{"compound": "gas-phase fragmentation [Se(CF3)Cl]⁺ → [SeCl]⁺ + CF3", "method": "ωB97M-V//ωB97X-D3(BJ)", "remark": "not checked against measurements", "0 K dissociation energy [eV]": 2.24}
{"compound": "wurtzite ZnO with 16.7% Mg on the cation sublattice", "system": "(0001) film at +3% biaxial strain, one quasi-random Zn40Mg8O48 cell, single domain", "method": "r²SCAN+rVV10", "remark": "this method missed its lab check", "d33,f (clamped film, out-of-plane) [pm/V]": 14.45}
{"compound": "the reactant complex of the gas-phase oxidative addition Rh(MeCp) + H2O → RhH(MeCp)(OH)", "system": "triplet", "method": "r²SCAN-D4//ωB97X-D3(BJ)", "remark": "not checked against measurements", "enthalpy relative to the separated reactants at 298 K [kJ mol⁻¹]": -69.5}
{"compound": "the aqueous cleavage of the Si-H bond of Si(SiH3)3-H (a cluster model of silicon) by two HF", "system": "3 further explicit waters, etchant at 1 mol/L, its parts already together, direct path with no adduct", "method": "LC-ωPBE-D3(BJ)/SMD//B3LYP-D4", "remark": "this method missed its lab check", "activation free energy at 25 °C (largest rise from the reactants or any earlier minimum) [kJ mol⁻¹]": 105.2, "log10(k_Eyring/s⁻¹) per bond at 25 °C with 1 mol/L pre-associated etchant": -5.6}
{"compound": "hydrogenated a-SiC containing 42 atom % H (Si40C44H60 supercell)", "system": "one NO molecule, at one cell's bottleneck, in a ring of 9 Si and 9 C atoms, centred 1.74 Å from the nearest atom of the undisturbed glass, closest contact O to H 1.89 Å", "method": "PBE0-D3(BJ) on r²SCAN+rVV10 geometries", "remark": "not checked against measurements; the glass is a bond-switching model; the search can miss sites where the gas takes an electron or reacts; for the intact gas, which may also react with the glass; the gas is partly an ion, which semilocal DFT favours; the barrier is only a lower bound for its path; a lower path may be missing", "Ea for permeation (highest transition state on the easiest route through the glass vs. the free gas) [eV]": 1.44, "diffusion barrier (highest point on the lowest-barrier path through the glass, relative to the lowest-energy site) [eV]": 1.54}
{"compound": "AlH2(iPr-amd) adsorbed on Cu(111)", "system": "iPr-amd: N,N'-diisopropylacetamidinate", "method": "r²SCAN+rVV10//rev-vdW-DF2", "remark": "the same calculation in rev-vdW-DF2 missed its lab check on binding energies; some starts fell apart, so it may be short-lived", "harmonic Gibbs free energy of adsorption at 10 Pa and 200 °C [eV]": -0.89, "harmonic Gibbs free energy of adsorption at 10 Pa and 300 °C [eV]": -0.61, "harmonic Gibbs free energy of adsorption at 10 Pa and 400 °C [eV]": -0.33}
{"compound": "gas-phase reaction InMe2(O2CH) → InMe2 + O2CH", "method": "PBE0-D3(BJ)", "remark": "not checked against measurements", "bond dissociation enthalpy at 298 K [kJ mol⁻¹]": 428.2, "entropy of reaction at 298 K and 1 bar [J/(mol K)]": 181}
{"compound": "Q³ α-cristobalite SiO2(101) surface (4.9 SiOH nm⁻²)", "system": "band of the Hf-Cl stretch of Cl bonded to Hf (one mode per cell) at the reacting site after the step O-HfCl3* + H2O → O-HfCl2(OH)* + HCl (earlier: HfCl4 binds at O-H and loses Cl as HCl), 1.6 nm² cell", "method": "r²SCAN+rVV10", "remark": "the product may have lower forms", "avg. bond length (stretching bonds) [angstrom]": 2.338, "longitudinal interatomic force constant (Cartesian IFC) of the bond [eV/Å²]": 13.3}
{"compound": "surface dissociation of adsorbed Br2 to 2 adsorbed Br atoms on the silicon-terminated (10-12) facet of TaSi2", "method": "harmonic transition-state theory on rev-vdW-DF2", "remark": "this method missed its lab check on barriers; the saddle is mainly another motion than the bond's breaking; a reactant or product has no intact minimum", "300 °C reverse rate constant per site at unit coverages, log10(k/s⁻¹)": -13.4}
{"compound": "hydroxylated monoclinic HfO2(-111) surface (2.3 terminal OH/nm², 2.3 bridging OH/nm²)", "system": "surface O atom (bonded to 3 Hf, and to Si of the adsorbate; 1.3 Å below the adsorbate-free surface's top heavy atom) beside the adsorbed product of the step O-H* + SiPh(OMe)3 → O-SiPh(OMe)2* + MeOH, coverage 0.76 per nm²", "method": "r²SCAN+rVV10", "remark": "the product may have lower forms", "minimum bond distance r_min(O–Hf) [angstrom]": 2.22, "longest O-Hf bond distance [angstrom]": 2.30, "r(O_surf–Si_ads) [angstrom]": 1.80}
{"compound": "amorphous InGaZnO4", "system": "O atom (bonded to 2 In and 2 Zn; 2.81 Å from the defect) at interstitial H (charge +1; as a hydroxyl; nearest metals Zn at 2.2 Å, Zn at 2.4 Å, Zn at 2.7 Å, In at 2.7 Å and In at 2.9 Å)", "method": "LAK on r²SCAN geometries", "remark": "such values missed their lab check; a learned potential made the glass", "¹⁷O quadrupolar coupling constant C_Q [MHz]": -2.32}
{"compound": "Si28B6P4O75 glass (a borophosphosilicate with Si, B and P in the atomic proportions 14:3:2)", "system": "reaction B-O + HF → B-F + H-O of one molecule with one B-O bond, at one 1.36 Å bond picked as typical, with the attacked B bonded to 3 O, and the leaving O to 1 B and 1 Si at an angle of 124° to the bond", "method": "r²SCAN+rVV10", "remark": "the glass is a bond-switching model", "zero-point vibrational energy correction for the pre-reactive complex with respect to the separated molecule and glass [eV]": 0.07}